DFT results

With r²SCAN, we obtain for Sc2ZrCo [P4/mmm] a Sc 3d electron count per atom (filled states) of 1.9, an occupied Sc 3d band center relative to the Fermi level of -1.49 eV, a Zr 4d electron count per atom (filled states) of 3.2, an occupied Zr 4d band center relative to the Fermi level of -1.02 eV, a Co 3d electron count per atom (filled states) of 7.9 and an occupied Co 3d band center relative to the Fermi level of -1.95 eV.